Calculated properties

The reaction O-H* + ZnEt2 → O-ZnEt* + C2H6 (first ligand exchange) on α-cristobalite SiO2(101) with 2.4 OSiMe3 and 2.4 OH per nm² (1.63 nm² cell) was studied in RPBE//r2SCAN+rVV10 (remark: r2SCAN+rVV10 missed its lab check on barriers), where its E_act (adsorbed reactants → TS) equals 1.08 eV, its ETS relative to the separated reactants equals 1.97 eV, its reverse barrier from the adsorbed products equals 2.06 eV and its overall energy barrier including desorption (largest rise from any state to a subsequent one) equals 1.97 eV. a 5-atom Cu cluster on bare monoclinic WO3(001) (unreacted with the surface) was studied in rev-vdW-DF2 (remark: the same calculation in r2SCAN+rVV10 missed its lab check; the flat form isn't level), where its heaped or upright minus flat-lying energy difference equals -0.38 eV. gaseous SnF(hmds) (name: (bis(trimethylsilyl)amido)fluorotin) was studied in binary-encounter-Bethe (BEB) theory on G0W0 levels//ωB97X-D3(BJ) (remark: not checked against measurements), where its Maxwellian-averaged ionization rate coefficient at an electron temperature of 2 eV equals 8e-16 m³/s, its Maxwellian-averaged ionization rate coefficient at an electron temperature of 3 eV equals 6.7e-15 m³/s, its Maxwellian-averaged ionization rate coefficient at an electron temperature of 5 eV equals 4.5e-14 m³/s and its Maxwellian-averaged ionization rate coefficient at an electron temperature of 10 eV equals 2.3e-13 m³/s. Within DD-PBE0 on HSE06 geometries, a pair made of interstitial H and Al on the Ti site (Hᵢ–Al_Ti) in rutile titania (space group P4₂/mnm) (charge +1, spin 1/2, about C1 symmetry, nucleus: Ti with 6 O at 1.83 to 2.16 Å, 2.14 Å from the atom with the most spin) is found to have a ⁴⁷Ti isotropic hyperfine coupling constant of 2.69 MHz, a dipolar hyperfine constant T for ⁴⁷Ti (A∥ = a_iso + 2T) of -0.18 MHz, a nuclear quadrupole coupling constant CQ of ⁴⁷Ti of 18.5 MHz and an integrated spin magnetization in the atom's Voronoi volume of -0.017 electrons. Within r2SCAN ΔSCF on r2SCAN+rVV10 geometries, a surface Si atom (bonded to Cl, Si and 3 Ge; 2.9 Å below the adsorbate-free surface's top heavy atom) beside intact adsorbed pyridine on Si0.5Ge0.5(100)-(2×1), with one Cl on each dimer atom (coverage 0.82 per nm²) (remark: one random arrangement of the alloy; a bond of the surface opens) is found to have a binding energy Eb of the silicon 2p3/2 level with respect to the vacuum level of the surface without adsorbates (calibrated to one measured line) of 105.84 eV, a Si 2p3/2 core-level shift with respect to the substrate line of 0.53 eV, a Si 2p3/2 initial-state shift vs. the substrate line of 0.48 eV and a ΔBE_final(Si 2p3/2) vs. substrate peak of 0.05 eV. Within G0W0@ωB97X-D3(BJ)//ωB97X-D3(BJ), gaseous CF2Cl2 (name: dichlorodifluoromethane) is found to have an ionisation energy of occupied level 7, counted from the highest, degenerate levels grouped of 16.4 eV, an ionisation energy of occupied level 8, counted from the highest, degenerate levels grouped of 17.0 eV and an ionisation energy of occupied level 9, counted from the highest, degenerate levels grouped of 19.4 eV. cyclo[C(CH)CHCHCHCH]* splitting into cyclo[C(C)CHCHCHCH]* and H* on Si-terminated HfSi(210) (lattice axes b < c < a) was studied in r2SCAN+rVV10//rev-vdW-DF2 (remark: not checked against measurements), where its ΔE of reaction with adsorbates at infinite separation equals 0.26 eV. Within transition-state theory with Eckart tunneling on ωB97M-V//ωB97X-D3(BJ), the gas-phase ligand exchange MoBr4 + SiH2Cl2 → MoHBr3 + SiHBrCl2 (remark: not checked against measurements; part of the path wasn't followed, so the barrier may be higher) is found to have a log₁₀ reaction probability per collision (100 °C, high-pressure limit) of -18.3, a log₁₀ reaction probability per collision (200 °C, high-pressure limit) of -15.6, a log₁₀ reaction probability per collision (300 °C, high-pressure limit) of -13.8 and a log₁₀ reaction probability per collision (400 °C, high-pressure limit) of -12.5. The reaction Si-H* + Al(iBu)3 → Si-Al(iBu)2* + isobutane (ligand exchange on a hydrogen-ended surface) on Si(100)-(2×1) with a monolayer of hydrogen (one H on every dimerized Si) (cell area 1.18 nm²) was studied in HSE06-D3(BJ)//r2SCAN+rVV10 (remark: not checked against measurements), where its energy change on reactant adsorption (adsorbed minus separated) equals -1.01 eV, its net energy change from isolated reactants to isolated products equals -1.20 eV, its pre-desorption reaction energy E_rxn (vs. separated reactants) equals -1.52 eV and its E_des of the gas-phase product equals 0.32 eV. Within PBEsol + Kubo-Greenwood, a random distribution of Zn on the Cu sublattice of copper (Cu) (space group Fm3̄m) (defect-to-lattice-site ratio 25.0:100, frozen ions, orientationally averaged) is found to have a ρ_res of 4.1 micro-ohm cm and a ρ_res/c (c = defect concentration) of 0.16 μΩ cm per % of sites. K on W's site in amorphous WN (mean over sites) was studied in r2SCAN (remark: not checked against measurements; a learned potential made the glass; only 1 site gave a value; sites were chosen for an easy hop of the host's atom), where its binding energy of the solute–V_W pair at neighbouring sites (positive = bound) equals 0.23 eV. Within rev-vdW-DF2, Al(CH₃CH(CH₂)CH₃)Cl₂ on an Al-terminated D0₂₃-ZrAl₃(110) slab is found to have a shortest aluminum-aluminum bond from adsorbate to surface of 2.93 Å, a shortest Al–Zr bond length between adsorbate and surface of 2.93 Å, a shortest Cl–Al bond length between adsorbate and surface of 2.32 Å, an internal Al-C bond length of the adsorbate of 1.99 Å, an internal C-C bond length of the adsorbate of 1.53 Å and a longest Al–Cl bond in the adsorbed species of 2.45 Å. Interstitial Co (Coᵢ) in B-niobia was studied in r2SCAN, where its nearest-neighbour Co–O distance, charge state +7 equals 1.76 Å, its nearest-neighbour Co–O distance, charge state +5 equals 1.74 Å, its nearest-neighbour Co–O distance, charge state +4 equals 1.79 Å, its nearest-neighbour Co–O distance, charge state +3 equals 1.87 Å, its nearest-neighbour Co–O distance, charge state +2 equals 1.92 Å and its nearest-neighbour Co–O distance, charge state +1 equals 1.96 Å. A pair made of interstitial H and La on the Hf site (Hᵢ–La_Hf) in hafnium dioxide (HfO₂) (space group Pca2₁) (charge -1, spin 1/2, about C1 symmetry, nucleus: O with 4 Hf at 2.13 to 2.23 Å and 1 H at 2.30 Å, 2.3 Å from the atom with the most spin) was studied in r2SCAN on HSE06 geometries (remark: this charge is never the stable one; the electron may be partly the host's own; in a test radical the isotropic part was over 25% off the all-electron value), where its a_iso(¹⁷O) equals -16.9 MHz and its axial component of the ¹⁷O hyperfine tensor, (A∥ − A_iso)/2 equals -6.27 MHz. Within RPBE//r2SCAN+rVV10, the reaction TiCl4 → TiCl3* + Cl* (dissociative adsorption) on unpassivated TiN(100) surface (1.16 nm² supercell) (remark: not checked against measurements; a structure isn't fully relaxed) is found to have a reaction energy ΔE, separated reactants → product of -1.19 eV. Within HSE06 on r2SCAN geometries, a Zn atom (bonded to 4 O; to 5 O without the defect; 2.10 Å from the defect) at an O vacancy (charge 0; the missing O was bonded to 1 In and 3 Zn; nearest metals In at 1.7 Å, Zn at 1.8 Å, Zn at 2.1 Å, Zn at 2.5 Å and In at 3.3 Å) in amorphous oxide of In and Zn in the atomic ratio 1:3 (remark: such values missed their lab check; a learned potential made the glass; it may ionize in a larger cell) is found to have a ⁶⁷Zn quadrupole coupling constant (C_Q) of -20.7 MHz.